Task: estimate the r2SCAN ΔSCF on r2SCAN+rVV10 geometries result for a surface Zn atom (bonded to 3 O, and to C of the adsorbate; 1.7 Å below the adsorbate-free surface's top heavy atom) beside intact adsorbed Pt(MeCp)Me3 on clean a-InGaZnO₄ slab (surface coverage 0.86 nm⁻²) (remark: its lab check passed, but had no case like this; one small patch, and a learned potential made the glass).
Answer: Zn 2p3/2 CLS relative to the substrate component 0.22 eV, initial-state contribution to the substrate-referenced zinc 2p3/2 binding-energy shift 0.52 eV and Zn 2p3/2 final-state shift vs. the substrate line -0.30 eV

Q: What does HSE06 on r2SCAN geometries give for an O atom (bonded to 2 Ga and 1 Zn; 2.56 Å from the defect) at an O vacancy holding two H (charge 0; as two H on metals; the missing O was bonded to 2 Ga and 2 Zn; nearest metals Zn at 1.8 Å, Ga at 2.0 Å, Ga at 2.1 Å, Zn at 2.3 Å and Ga at 3.3 Å) in amorphous Ga-Zn-O with Ga:Zn = 5:1 (remark: such values missed their lab check; a learned potential made the glass)?
A: The NQCC C_Q for ¹⁷O is 3.17 MHz.

Q: What does r2SCAN+rVV10 give for the reaction Cl(g) → Cl(surface) on Ag(100) + 12.0 Cl/nm² (adsorbed on the bare surface) (1.33 nm² surface cell) (remark: this method missed its lab check; a rebuilt layer, which a real surface needn't reach)?
A: The average ΔE of reaction over the coverage range from zero to the present coverage is -2.97 eV.

Task: estimate the transition-state theory on RPBE//r2SCAN+rVV10 result for the reaction O-H* + O-AlCl2* → (O)2AlCl* + HCl (later ligand exchange; following O-H* + AlCl3 → O-AlCl2* + HCl; the grafted Al is bonded to one O and one OH of the surface) on Si(100)-(2×1) with 0.5 ML OH and 0.5 ML H, one of each per dimer, every OH on the same side of the dimer row (1.18 nm² surface cell) (remark: r2SCAN+rVV10 missed its lab check on barriers; the products lie above the transition state).
Answer: decadic logarithm of the kinetic constant for passing over the barrier, k in s⁻¹, at 100 °C 0.8, decadic logarithm of the kinetic constant for passing over the barrier, k in s⁻¹, at 200 °C 3.3, decadic logarithm of the kinetic constant for passing over the barrier, k in s⁻¹, at 300 °C 5.0 and decadic logarithm of the kinetic constant for passing over the barrier, k in s⁻¹, at 400 °C 6.2

Q: What does HISS give for the self-trapped-hole peroxide state (q = +2) in a-In-Ga-Zn-O with In:Ga:Zn = 3:1:1 (within a few Å of a VBM O site (initial bond lengths: O–Zn 1.96 Å, O–In 1.99 and 2.23 Å), E_F = E_CBM, vs. defect-free film) (remark: a learned potential made the glass; not checked against measurements, and a related check on crystals missed; one site in one model)?
A: The formation energy in charge state +2 is 3.63 eV.

Q: What does DFT (PBEsol) give for polar Pca2₁ Hf₀.₅Zr₀.₅O₂ containing Ca on 3.12% of cation sites together with compensating O-site vacancies on 1.56% of O sites ((111) film, equibiaxial strain -2%, one SQS realization (Zr₁₆Hf₁₅CaO₆₃), lowest unconstrained path found for polarization switching in 32 f.u.) (remark: not checked against measurements)?
A: The ΔE_sw (switching barrier) is 27.3 meV per formula unit.

Q: What does a collision-limit estimate on ωB97M-V//PBE0-D3(BJ) give for the gas-phase reaction Ir(thd)(chd) → Ir(thd) + chd (chd: 1,3-cyclohexadiene, thd: 2,2,6,6-tetramethyl-3,5-heptanedionato) (remark: not checked against measurements)?
A: The upper limit of log10 k∞ (k∞ in s⁻¹) at 200 °C is -24.4, the upper limit of log10 k∞ (k∞ in s⁻¹) at 300 °C is -16.5 and the upper limit of log10 k∞ (k∞ in s⁻¹) at 400 °C is -11.1.

Task: estimate the ωB97M-V without VV10//ωB97X-D3(BJ) result for gaseous AsOBr (name: bromooxoarsenic) (remark: not checked against measurements).
Answer: mean electronic polarisability at zero frequency 8.15 Å³